CaBe3 (P63/mmc) by DFT-PBEsol => density of states within about 0.4 eV of the Fermi energy 0.438 states/eV per atom, GH 35.67 GPa, modulus of elasticity (Hill average) 88.10 GPa, elastic stiffness constant C11 90.04 GPa, elastic stiffness constant C12 49.57 GPa, elastic stiffness constant C13 12.31 GPa